Calculated properties

VASP (PBEsol with hybrid band edges) gives SnSe with Tl impurities at 10^18.44 cm⁻³, grown at 250 °C under conditions corresponding to 1 on a scale from anion-poor (0) to anion-rich (1) (remark: an upper limit) a compensating charge density (log10 of the value in cm⁻³) of 12.